Computed values

Formula  Symmetry  Functional  Magnetic moment per atom [μB/atom]
InY₄Se₃  R3̄m  DFT-r2SCAN  0.00
Mn3NiP2  Pmc21  DFT-r2SCAN  0.83
In2(CN2)3  R-3c  DFT-HSE06  0.00
Ti₂Zr  P6/mmm  DFT-r2SCAN  0.00